1. GaMg4Na (space group Pmma, no. 51), (101) slab: r2SCAN work function 3.25 eV
2. HfReSi (space group P-62m), (10-10) surface: r2SCAN work function 4.24 eV